{"compound": "Zn₂SeTe", "space_group": "P3m1", "system": "neutral vacant zinc site (site 6 of 8), 48 atoms per supercell, pure elements as reference", "method": "SevenNet-l3i5 (machine-learned potential)", "defect formation energy [eV]": 1.64}
{"compound": "WTaSe₃Te", "space_group": "Imm2", "system": "neutral copper interstitial, 24 atoms per supercell, pure elements as reference", "method": "r2SCAN+SOC", "remark": "doubtful: it includes the strain energy of another functional's geometry", "defect formation energy [eV]": 0.16}
{"compound": "Al₄GaP₄As", "space_group": "Cm", "system": "neutral gallium interstitial, 30 atoms per supercell, pure elements as reference", "method": "hybrid DFT (HSE06)", "remark": "doubtful: it includes the strain energy of another functional's geometry", "defect formation energy [eV]": 3.95}
{"compound": "Al₂MoTi₃", "space_group": "P3̄m1", "system": "neutral titanium on the molybdenum site, 54 atoms per supercell, pure elements as reference", "method": "DFT (r2SCAN)", "defect formation energy [eV]": 0.89}
{"compound": "AgCd3PS6", "space_group": "Cc", "system": "neutral Li interstitial, 44-atom cell, from the pure elements", "method": "PET-OMat-S (machine-learned potential)", "defect formation energy [eV]": -1.42}
{"compound": "Zn₂SSe", "space_group": "Pm", "system": "neutral vacant zinc site (site 2 of 6), 24 atoms per supercell, pure elements as reference", "method": "SevenNet-l3i5 (machine-learned potential)", "defect formation energy [eV]": 3.50}
{"compound": "Al₈CuMoTa", "space_group": "Cm", "system": "neutral copper on the aluminum site (next to 7 Al, 3 Cu and 2 Mo), 33 atoms per supercell, pure elements as reference", "method": "SG4", "remark": "doubtful: it includes the strain energy of another functional's geometry", "defect formation energy [eV]": 0.42}
{"compound": "SnGe13", "space_group": "Imm2", "system": "neutral Ge vacancy (site 1 of 7), 28-atom cell, Ge-rich", "method": "BEEF-vdW", "remark": "doubtful: it includes the strain energy of another functional's geometry", "defect formation energy [eV]": 0.98}
{"compound": "Ir₄La₂GeSi₃", "space_group": "P4̄m2", "system": "neutral vacant lanthanum site, 30 atoms per supercell, pure elements as reference", "method": "MACE-MPA-0 (machine-learned potential)", "defect formation energy [eV]": 4.42}
{"compound": "PtRh₂", "space_group": "I4/mmm", "system": "neutral vacant rhodium site, 27-site supercell, μ_Pt at the Pt-rich limit", "method": "r2SCAN+SOC", "defect formation energy [eV]": 1.37}
{"compound": "Cu₆ScO₈", "space_group": "Fm3̄m", "system": "neutral scandium interstitial, 30 atoms per supercell, pure elements as reference", "method": "DFT (LDA)", "remark": "doubtful: it includes the strain energy of another functional's geometry", "defect formation energy [eV]": -3.93}
{"compound": "GaMnTiC", "space_group": "P6̄m2", "system": "neutral vacant carbon site, 32 atoms per supercell, pure elements as reference", "method": "r2SCAN+rVV10", "remark": "doubtful: it includes the strain energy of another functional's geometry", "defect formation energy [eV]": 1.69}